OH-terminated amorphous SiO2 (4.1 OH nm⁻²), reaction O-H* + Ru(EtCp)(dmpd) → O-Ru(EtCp)* + Hdmpd (Ru(EtCp)(dmpd) = (2,4-dimethylpentadienyl)(ethylcyclopentadienyl)ruthenium) at a full inhibitor layer of butylphosphonic acid (bound by BuPO3H2 + OH* → PC4H10O3* + H2O; 3.4 per nm²), less one molecule per cell,, surface cell area 1.45 nm² | r2SCAN+rVV10 (remark: an unconfirmed saddle; one patch of a glass that a learned potential made; the slab has a lower form) | dTS(H–C), reacting atoms 1.09 Å | dTS(Ru–O), reacting atoms 2.92 Å | dTS(O–H), reacting atoms 2.56 Å | shortest of the 5 reacting Ru–C distances at the transition state 2.15 Å | longest of the 5 reacting Ru–C distances at the transition state 2.90 Å